Simulation summary

1. NaBaIrH6 (F-43m): HSE06 with spin-orbit coupling Eg (HSE06+SOC) 4.18 eV, HSE06 valence-band split-off gap Δso 0.596 eV, spin splitting at the top of the valence band with the HSE06 hybrid functional 0.000 meV, coefficient of the k-linear term in the valence-band-edge spin splitting calculated with HSE06 0.00 eV Å, HSE06 Rashba fraction of the VBM spin texture 0.00 %, spin splitting at the bottom of the conduction band with the HSE06 hybrid functional 7 meV
2. ordered GaSb0.25As0.75 (P-43m): HSE06 with spin-orbit coupling Eg (HSE06+SOC) 0.67 eV, HSE06 valence-band split-off gap Δso 0.498 eV, spin splitting at the top of the valence band with the HSE06 hybrid functional 0.000 meV, spin splitting at the bottom of the conduction band with the HSE06 hybrid functional 0.000 meV, linear-in-k spin-splitting parameter of the conduction band edge from HSE06 0.00 eV Å, Rashba contribution to the spin texture at the conduction band edge (HSE06) 0.00 %; vs lab value: GaSb0.25As0.75 (alloy, F-43m): band gap 1.08 eV (film, 300 K, photoemission)
3. ordered PbZr0.625Ti0.375O3 (Pm): HSE06 with spin-orbit coupling Eg (HSE06+SOC) 3.35 eV, spin splitting at the top of the valence band with the HSE06 hybrid functional 13 meV, coefficient of the k-linear term in the valence-band-edge spin splitting calculated with HSE06 0.38 eV Å, HSE06 Rashba fraction of the VBM spin texture 81 %, HSE06 VB-edge uniaxial spin fraction 89 %, overall proportion of VBM spin polarization along one axis from HSE06 89 %
4. CdSnSbAs (Cc): HSE06 with spin-orbit coupling Eg (HSE06+SOC) 0.00 eV